Calculated properties

Within ωB97X-D3(BJ), the entrance-channel complex of the gas-phase In(CH₃)Cl₂ + HCl → InCl₃ + CH₄ protolysis (singlet) is found to have a H-C distance (bond that the reaction forms) of 4.24 Å and a H-C Mayer bond order (bond that the reaction forms) of 0.00.

Within ωB97X-D3(BJ), the transition state of the gas-phase protolysis SiF(CH3)3 + HF → SiF2(CH3)2 + CH4 (singlet path) is found to have a H-C distance (forming bond) of 1.31 Å and a H-C Mayer bond order (forming bond) of 0.48.

the Ti(CH₃)Cl₃·(CH₃)₂NNH₂ adduct preceding gas-phase protolysis to Ti(CH₃N(CH₃)NH)Cl₃ and CH₄ (singlet) was studied in ωB97X-D3(BJ), where its H-C distance (bond that the reaction forms) equals 3.38 Å and its H-C Mayer bond order (bond that the reaction forms) equals 0.00.

Within ωB97X-D3(BJ), the activated complex in the gas-phase protolytic reaction between SiHF(CH₃)₂ and HF that yields SiHF₂CH₃ and CH₄ (singlet path) is found to have a H-C distance (forming bond) of 1.31 Å and a H-C Mayer bond order (forming bond) of 0.47.

Within ωB97X-D3(BJ), the product complex of the gas-phase protolysis YCp3 + HCl → YCp2Cl + CpH (singlet) is found to have a H-C distance (bond that the reaction forms) of 1.11 Å and a H-C Mayer bond order (bond that the reaction forms) of 0.90.